- cadmium zinc sulfide (CdZn₄S₅) (space group P3m1, No. 156), (011̄1) face, top layer Cd, then S, Cd (out of CdZn) and S and, on the other side, top layer Zn (out of CdZn), then S, Zn and S: DFT (r2SCAN) mean surface excess energy per unit area 0.54 J m⁻², mean direction-averaged surface stress (tensile positive) 0.3 N/m
- C₁₂H₁₈Al₂Cl₆S₂ (space group C2/c, No. 15), H vacancy, 8f site at (0.05, 0.51, 0.22): r2SCAN+rVV10 with HSE06 band edges zero-phonon line for hole capture in charge state -1 4.36 eV, Franck–Condon shift for hole capture at charge -1 0.65 eV, mean phonon energy Eph for capture of a hole by the -1 charge state 109 meV, classical barrier ΔEb for non-radiative hole capture in the -1 charge state 5.26 eV, peak emission energy Eem for hole capture at charge -1 (if radiative) 3.71 eV, emission FWHM at 300 K for hole capture in charge state -1 0.64 eV
- lanthanum osmium silicide (LaOs₂Si₂) (space group I4/mmm, No. 139), (101) face, top layer Si, then Os: DFT (r2SCAN) mean in-plane tensile surface stress 0.4 N/m
- YSc3(BO3)4 (space group R32), (10-11) surface, ending in 2 O over Sc, from the bulk band edges: hybrid DFT (HSE06) electron affinity 1.53 eV